Computed values

With r2SCAN, we obtain for orthorhombic Mo$_4$N$_3$ (Imm2) an interband imaginary permittivity ε″ at 0.5 eV of 81, an interband imaginary permittivity ε″ at 0.75 eV of 41, an interband imaginary permittivity ε″ at 1 eV of 43, an interband imaginary permittivity ε″ at 1.25 eV of 34, an interband imaginary permittivity ε″ at 1.5 eV of 26 and an interband imaginary permittivity ε″ at 2 eV of 25.
Calculations on triclinic C$_6$H$_8$N$_{10}$O$_{11}$ (P$\bar{1}$) with r2SCAN+rVV10 yield an average partial charge on carbon by Bader partitioning of 0.96 e, an average partial charge on hydrogen by Bader partitioning of 0.51 e, an average partial charge on oxygen by Bader partitioning of -0.57 e and an average partial charge on nitrogen by Bader partitioning of -0.36 e.
Calculations on rhombohedral Cr$_3$GaTa$_2$ (R$\bar{3}$m) with r2SCAN yield an unsigned quadrupole coupling constant (QCC) of Cr of 14.5 MHz, a highest-frequency Cr NQR line of 7.37 MHz, an electric field gradient V$_{zz}$ at Ga of -5.88 ×10²¹ V/m², a Ga-site field-gradient asymmetry parameter of 0.00, an unsigned quadrupole coupling constant (QCC) of Ga of 24.3 MHz and a highest-frequency Ga NQR line of 12.2 MHz.
With r2SCAN, we obtain for tetragonal Hf$_2$NPtTi (P4/mmm) a resistivity–mean free path product along the worst axis of 25.5 ×10⁻¹⁶ Ω m².
Calculations on tetragonal Cr$_4$PdV$_5$ (P4/mmm) with r2SCAN yield an elastic stiffness constant C$_{11}$ of 247 GPa, an elastic stiffness constant C$_{12}$ of 69.6 GPa, an elastic stiffness constant C$_{13}$ of 87.2 GPa, an elastic stiffness constant C$_{33}$ of 246 GPa, an elastic stiffness constant C$_{44}$ of 41.8 GPa and an elastic stiffness constant C$_{66}$ of 35.0 GPa.
Calculations on beta-BiKS$_2$ with r2SCAN+rVV10 yield an electric field gradient V$_{zz}$ at K of -1.51 ×10²¹ V/m², a K-site field-gradient asymmetry parameter of 0.00, an unsigned quadrupole coupling constant (QCC) of K of 2.20 MHz, a highest-frequency K NQR line of 1.10 MHz, an electric field gradient V$_{zz}$ at Bi of 2.84 ×10²¹ V/m² and a Bi-site field-gradient asymmetry parameter of 0.00.
With r2SCAN, we obtain for tetragonal CoRh$_5$Zn$_4$ (P4/mmm) a largest on-site spin moment (sphere-integrated) of 2.46 Bohr magnetons.
Calculations on orthorhombic N$_3$PaSr$_2$ (Fddd) with r2SCAN yield a computed bandgap energy of 1.68 eV.
With r2SCAN, we obtain for monoclinic Ag$_3$Ba$_8$Pt$_2$ (C2/m) a total spin moment (SOC included) of 0.70 μB per formula unit.
Calculations on hexagonal Al$_3$La$_3$RuSi$_2$ (P$\bar{6}$2m) with r2SCAN yield an electric field gradient V$_{zz}$ at La of 5.63 ×10²¹ V/m², a La-site field-gradient asymmetry parameter of 0.46, an unsigned quadrupole coupling constant (QCC) of La of 28.0 MHz, a highest-frequency La NQR line of 5.87 MHz, an electric field gradient V$_{zz}$ at Ru of -4.97 ×10²¹ V/m² and a Ru-site field-gradient asymmetry parameter of 0.00.
Calculations on triclinic BrHoO$_4$W (P$\bar{1}$) with r2SCAN shifted to the HSE06 gap yield a refractive index in the long-wavelength limit of 1.96, an electronic dielectric constant of 3.83, a 589 nm refractive index of 2.00, a Δn(λ → ∞) of 0.101, a refractive-index anisotropy at 589 nm of 0.110 and a V$_d$ of 31.
Calculations on trigonal Ba$_2$BrFO (P3m1) with r2SCAN+rVV10 shifted to the HSE06 gap yield a refractive index in the long-wavelength limit of 1.76, an electronic dielectric constant of 3.11, a 589 nm refractive index of 1.79, a Δn(λ → ∞) of 0.031, a refractive-index anisotropy at 589 nm of 0.032 and a V$_d$ of 37.